Simulation summary

SiO2 (amorphous, 4.1 surface OH per nm²), C atom (in C6H16N2Zr; bonded to 3 H and C; one of 2 alike) of the adsorbed product of the step O-H* + O-Zr(NEtMe)3* → (O)2Zr(NEtMe)2* + HNEtMe (earlier: Zr(NEtMe)4 binds at O-H and loses NEtMe as HNEtMe), surface coverage 0.69 nm⁻² / PBEsol ΔSCF on r²SCAN+rVV10 geometries (remark: not checked against measurements; one small patch, and a learned potential made the glass; the surface is metastable, as it has a lower form; the product may have lower forms) / C 1s CLS referenced to C bonded to 3 H and C in the free Zr(NEtMe)4 molecule: -0.05 eV